Task: estimate the LDA result for cobalt nickel boride (CoNi3B2) (Fmm2) (+1.5% biaxial strain in the (001) plane, other dimensions held).
Answer: electronic DOS in a window of about ±0.2 eV centered on the Fermi energy 0.766 states/eV per atom, spin polarization P close to the Fermi level -15.19 % and maximum spin magnetic moment on a single atom 0.587 Bohr magnetons

Q: What does PBE+D3(BJ) give for alpha-OSn (P4/nmm)?
A: The electronic DOS in a window of about ±0.2 eV centered on the Fermi energy is 0.036 states/eV per atom.

Task: estimate the r2SCAN result for CsCl-type RuSi.
Answer: electronic DOS in a window of about ±0.2 eV centered on the Fermi energy 0.107 states/eV per atom

Q: What does PBEsol give for Ti3PtSi4 (Pm) (+2% biaxial strain in the (001) plane)?
A: The electronic DOS in a window of about ±0.2 eV centered on the Fermi energy is 0.682 states/eV per atom, the energy relative to the unstrained structure is 6.410 meV atom⁻¹ and the average of the two in-plane principal stresses (tension taken as positive) is 3.464 GPa.

Q: What does LDA give for BiIn2Sb (P4mm) (+2.25% uniaxial strain along [100])?
A: The electronic DOS in a window of about ±0.2 eV centered on the Fermi energy is 0.311 states/eV per atom and the mean Fermi velocity ⟨v_F⟩ is 6.301 10⁵ m/s.

Q: What does PBE give for tantalum niobium nitride (TaNb2N3) (Cm) (-1.5% biaxial strain in the (001) plane)?
A: The electronic DOS in a window of about ±0.2 eV centered on the Fermi energy is 0.081 states/eV per atom, the energy relative to the unstrained structure is 11.05 meV atom⁻¹ and the average of the two in-plane principal stresses (tension taken as positive) is -10.85 GPa.

Q: What does LDA give for MnCoNi6 intermetallic (P4/mmm) (+1.6% biaxial strain in the (001) plane, other dimensions held)?
A: The electronic DOS in a window of about ±0.2 eV centered on the Fermi energy is 1.271 states/eV per atom, the spin polarization P close to the Fermi level is -59.44 % and the maximum spin magnetic moment on a single atom is 3.256 Bohr magnetons.

Q: What does LDA give for scandium germanide (ScGe) (Fm-3m)?
A: The electronic DOS in a window of about ±0.2 eV centered on the Fermi energy is 0.827 states/eV per atom, the mean Fermi velocity ⟨v_F⟩ is 5.301 10⁵ m/s, the c11 is 207.7 GPa, the c12 is 23.40 GPa and the c44 is -14.13 GPa.

Q: What does PBE give for IrAuRuAl intermetallic (Pmmm) (at 9 GPa)?
A: The electronic DOS in a window of about ±0.2 eV centered on the Fermi energy is 0.768 states/eV per atom and the mean Fermi velocity ⟨v_F⟩ is 4.146 10⁵ m/s.

Task: estimate the PBEsol result for ruthenium nitride (Ru2N) (R-3m).
Answer: electronic DOS in a window of about ±0.2 eV centered on the Fermi energy 0.997 states/eV per atom and mean Fermi velocity ⟨v_F⟩ 4.632 10⁵ m/s

Task: estimate the PBEsol result for Cd4P2Se (P-6m2) (on the lattice of Cd4As2Se).
Answer: electronic DOS in a window of about ±0.2 eV centered on the Fermi energy 0.077 states/eV per atom

Task: estimate the PBE result for Cd3STe2 (I4/mmm).
Answer: electronic DOS in a window of about ±0.2 eV centered on the Fermi energy 0.236 states/eV per atom

Q: What does LDA give for a 2D slab of NbSbTe4 (+3% uniaxial strain in its plane, at right angles to a shortest lattice vector)?
A: The electronic DOS in a window of about ±0.2 eV centered on the Fermi energy is 0.691 states/eV per atom.

Task: estimate the PBEsol result for a 2D slab of strontium hafnium sulfide (SrHfS6).
Answer: electronic DOS in a window of about ±0.2 eV centered on the Fermi energy 0.312 states/eV per atom

Task: estimate the RPBE result for hafnium iron tin carbide (Hf2Fe4SnC) (P4/mmm) (remark: doubtful).
Answer: electronic DOS in a window of about ±0.2 eV centered on the Fermi energy 0.191 states/eV per atom

Q: What does r2SCAN+rVV10 give for a sheet of TaMo3Te8?
A: The electronic DOS in a window of about ±0.2 eV centered on the Fermi energy is 0.470 states/eV per atom.

Task: estimate the SCAN result for Rh2Au2CTe (P4mm) (remark: doubtful).
Answer: electronic DOS in a window of about ±0.2 eV centered on the Fermi energy 0.353 states/eV per atom

Q: What does PBEsol give for Cu2Mn2AsSb (P4mm) (-1.2% uniaxial strain along [001]) (remark: not the ground state)?
A: The electronic DOS in a window of about ±0.2 eV centered on the Fermi energy is 0.616 states/eV per atom, the spin polarization P close to the Fermi level is -39.82 %, the maximum spin magnetic moment on a single atom is 3.543 Bohr magnetons, the energy relative to the unstrained structure is 0.562 meV atom⁻¹ and the uniaxial stress (tension positive) is -1.031 GPa.

Task: estimate the PBEsol result for C2Ge2Si3Sn (Pmm2) (+1.6% biaxial strain in the (001) plane).
Answer: electronic DOS in a window of about ±0.2 eV centered on the Fermi energy 0.279 states/eV per atom and average of the two in-plane principal stresses (tension taken as positive) 1.983 GPa

Task: estimate the PBE result for barium antimonide (BaSb2) (P21/m) (remark: doubtful).
Answer: electronic DOS in a window of about ±0.2 eV centered on the Fermi energy 0.130 states/eV per atom

Task: estimate the PBE result for CHf3N3V (I4mm) (-0.5% biaxial strain in the (001) plane) (remark: doubtful).
Answer: electronic DOS in a window of about ±0.2 eV centered on the Fermi energy 0.434 states/eV per atom, energy relative to the unstrained structure 1.094 meV atom⁻¹ and average of the two in-plane principal stresses (tension taken as positive) -3.152 GPa

Task: estimate the LDA result for hafnium tantalum niobium nitride (HfTaNb2N4) (Pmm2) (-1% biaxial strain in the (001) plane).
Answer: electronic DOS in a window of about ±0.2 eV centered on the Fermi energy 0.320 states/eV per atom and average of the two in-plane principal stresses (tension taken as positive) -7.106 GPa

Q: What does SCAN give for osbornite (NTi) (-2% biaxial strain in the (001) plane)?
A: The electronic DOS in a window of about ±0.2 eV centered on the Fermi energy is 0.395 states/eV per atom and the mean Fermi velocity ⟨v_F⟩ is 7.454 10⁵ m/s.

Task: estimate the PBE result for L12 AuAg3 (Pm-3m).
Answer: electronic DOS in a window of about ±0.2 eV centered on the Fermi energy 0.305 states/eV per atom